At the PBE0-D3(BJ)/SMD//B3LYP-D4 level, the attack of HF in water that breaks the Si-Si bond of SiF3-Si(SiH3)(GeH3)2 (a model cluster for SiGe) (3 additional explicit water molecules, 1 M etchant, associative mechanism) (remark: this method missed its lab check; in ωB97M-V/SMD it lies below a neighboring minimum, so is no barrier from that side) shows a first transition-state free energy with respect to infinitely separated reactants (silicon–fluorine bond formation and hydrogen transfer, 25 °C) of 31.5 kJ/mol. According to r²SCAN-D4/SMD//B3LYP-D4, SiGe oxide etching by acid hydrolysis with H3O⁺(aq) (cluster GeF3-OSiH3, Ge-O bond broken) (3 additional explicit water molecules, 1 M etchant, associative mechanism) (remark: this method missed its lab check; no saddle was found, so a constrained structure stands in for it) has a first transition-state free energy with respect to infinitely separated reactants (germanium–oxygen bond formation and hydrogen transfer, 25 °C) of 32.4 kJ/mol.